DFT results

MS-B86bl gives WRuNi2 [P4/mmm, tetragonal] (remark: doubtful) a mean carrier speed at the Fermi energy of 2.672 10⁵ m/s. DFT (PBEsol) gives NbInPb [Cmcm, orthorhombic] a formation energy per atom of 0.2 eV/atom. DFT (r2SCAN) predicts that TiNiPd2 [P4/mmm, tetragonal] (at p = 3 GPa) has a mean atomic volume of 13 Å³ per atom. DFT (LDA) gives MgPt5 [Cmmm, orthorhombic] (ε = +1.5% along [100], all other strain components zero) a density of states within about 0.2 eV of the Fermi energy of 0.824 states/eV per atom.